First-principles data

Formula	Space group	System	experiment	Functional	Remark	Result
Ti$_4$Pd	I4/mmm	-	-	OFR2	-	mean atomic volume 16.2 Å3/atom
Ga$_2$TaAsO$_8$	Cmmm	biaxially strained by -1.2% in the (010) plane	-	DFT-HSE06	-	computed electronic band gap 3.18 eV
HgZn$_5$Se$_2$Te$_4$	P3m1	-	-	Stillinger-Weber (force field)	-	c$_{44}$ 22.20 GPa; Poisson's ratio (Voigt–Reuss–Hill average) 0.325; polycrystalline longitudinal sound velocity 3.863 km/s; polycrystalline transverse sound velocity 1.967 km/s; Debye characteristic temperature from elastic data 217.9 K
ScInS$_2$	P6$_3$/mmc	-	-	PET-OMAD-S (machine-learned potential)	-	arithmetic mean of the Voigt and Reuss shear moduli 30.63 GPa; Hill-averaged Young's modulus 76.96 GPa; relative energy vs. the R3m polymorph -14.33 meV per atom; Poisson's ratio (Voigt–Reuss–Hill average) 0.256; polycrystalline longitudinal sound velocity 4.643 km/s; polycrystalline transverse sound velocity 2.658 km/s
LaYCu$_2$Al$_6$	Amm2	-	-	DFT-HSE06	-	enthalpy of formation -0.52 eV atom⁻¹
Mo$_2$N	Pmmn	-	-	DFT (LDA)	-	DOS near E$_F$ (about ±0.2 eV) 0.374 states/eV per atom
WRh$_2$	Cmcm	-	-	r2SCAN+rVV10	-	DOS near E$_F$ (about ±0.2 eV) 0.607 states/eV per atom
CsRhSe2	P-3m1	-	-	DFT-HSE06	-	conduction-band effective mass 0.38 m_0
WSi	P2$_1$3	-	-	vdW-DF3-opt2	-	DOS near E$_F$ (about ±0.2 eV) 0.591 states/eV per atom
Sr$_4$AgAs	P2/m	-	-	rVV10	-	Sr-site bond length averaged over the 3 nearest neighbours 3.162 Å
ordered Hf$_{0.5}$Zr$_{0.5}$IrAs	P$\bar{4}$m2	-	-	PBEsol+U	-	c$_{44}$ 73.83 GPa; Poisson's ratio (Voigt–Reuss–Hill average) 0.335; polycrystalline longitudinal sound velocity 4.680 km/s; polycrystalline transverse sound velocity 2.330 km/s; Debye characteristic temperature from elastic data 293.2 K
Hf$_6$CuAg$_5$	Cmm2	-	-	vdW-DF-cx	doubtful: it includes the strain energy of another functional's geometry	enthalpy of formation -0.13 eV atom⁻¹
Ga$_3$B$_4$P$_7$	I$\bar{4}$m2	-3% biaxial strain parallel to (100), zero out-of-plane strain	-	DFT-HSE06	-	computed minimum direct energy gap 0.564 eV; total energy per atom referenced to zero strain 29.99 meV per atom; mean in-plane normal stress in the tension-positive convention -11.34 GPa
Ta$_2$AuGa	Cmm2	-	-	DFT-HSE06	doubtful: it includes the strain energy of another functional's geometry	enthalpy of formation -0.14 eV atom⁻¹
Cs$_2$CaH$_2$F$_2$	I4/mmm	-	-	BEEF-vdW	without LO-TO splitting	top zone-centre optical mode 860 cm^-1
WNbGe$_2$	P$\bar{6}$m2	-	-	PBEsol+DMFT	-	computed electronic band gap 0.00 eV
delta′-Ti2N	I41/amd	-	-	DFT (LDA)	without LO-TO splitting	top zone-centre optical mode 672 cm^-1
Pb3Sn2Se4Te	R3m	+4.5% shear strain between [0001] and [1-100]	-	DFT (LDA)	-	total energy per atom referenced to zero strain 8.822 meV per atom; shearing stress (τ) 2.287 GPa
TaMo	Cmmm	-	-	DFT-r2SCAN	-	polycrystalline transverse sound velocity 2.403 km/s; Debye characteristic temperature from elastic data 314.4 K
Gd$_3$YIr$_6$Ga$_2$	R3m	-	-	SevenNet-l3i5 (machine-learned potential)	-	enthalpy of formation -0.83 eV atom⁻¹
ordered CdGeP$_{1.5}$Sb$_{0.5}$	C2	-	-	DFT-PBEsol	-	enthalpy of formation -0.03 eV atom⁻¹
LaSF	P6$_3$/mmc	-	-	PET-MAD-S 1.6 (machine-learned potential)	-	enthalpy of formation -3.46 eV atom⁻¹
LaPtAsO	P4/nmm	-	-	DFT (LDA)	-	mean atomic volume 17.8 Å3/atom
TaAl	Immm	-	TaAl (phase not stated): band gap = 0 eV (metallic, no gap)	AM05	-	computed electronic band gap 0.00 eV